Calculated properties

According to one-shot HSE06 on r2SCAN+rVV10 orbitals and geometries, an unsupported 4-cation-layer (011) slab cleaved from ferroelectric o-Hf0.5Zr0.5O2 (Pca21) (c-axis polarization, alternating hafnium and zirconium planes, uptake of 1 OH⁻ per 37 Å² on the positive face and as many H⁺ on the negative face) (remark: not checked against measurements; sensitive to the arrangement of H; the k-mesh can miss a band edge) has an electron affinity (from the bulk band edge, polarization's positive face) of 2.24 eV and an electron affinity (from the bulk band edge, polarization's negative face) of 1.11 eV.
According to r2SCAN+rVV10, a free-standing (001) film of 3 cation layers cut from monoclinic (P21/c) ZrO2 (bare) (remark: not checked against measurements; it may have no barrier to the lower form; only metastable; the k-mesh can miss a band edge) has an electron affinity (from the bulk band edge, face with the higher vacuum level) of 3.53 eV and an electron affinity (from the bulk band edge, face with the lower vacuum level) of 3.30 eV.
At the r2SCAN+rVV10 level, a free-standing (112) film of 16 cation layers cut from tetragonal (P42/nmc) HfO2 (indexed on a 3.6 × 3.6 × 5.2 Å cell, bare, held to its symmetry) (remark: not checked against measurements; keeps its phase only while its symmetry is held; the k-mesh can miss a band edge) shows an electron affinity (from the bulk band edge, mean of both faces) of 0.96 eV.